| Compound | Space group | Case | Functional | Result |
|---|---|---|---|---|
| tetragonal Mg-Zr-In compound MgZrIn6 | P4/mmm | silver incorporated on the magnesium sublattice, substituted fraction x = 1/4 | vdW-DF3-opt1 | average DOS within approximately ±0.4 eV of the Fermi level 0.497 states/eV per atom |
| cubic Ta-Fe-In compound TaFe4In | F-43m | neutral indium on the tantalum site, periodic cell with 24 atoms | r2SCAN meta-GGA | average DOS within approximately ±0.4 eV of the Fermi level 0.600 states/eV per atom; spin polarization ratio near the Fermi energy -11.63 %; net spin magnetization integrated over the cell 34 Bohr magnetons; largest atomic spin magnetic moment 2.499 Bohr magnetons |
| monoclinic Ba-Zn-Pb compound Ba3Zn2Pb4 | C2/m | - | DFT (PBEsol) | avg. distance from Pb to its 3 NNs 2.885 Å |
| trigonal PbVAsO6 | P312 | - | DFT (PBEsol) | computed electronic band gap 0.30 eV |